Simulation summary

crystal & space group & case & method & average nearest-neighbor outward relaxation at the defect site [Å] & largest displacement magnitude among host-lattice atoms [Å] \\
\hline
hexagonal pentatantalum trisilicide & P6$_{3}$/mcm, no. 193 & neutral silicon vacancy (VSi), 32-atom supercell & PBE & -0.005 & 0.265 \\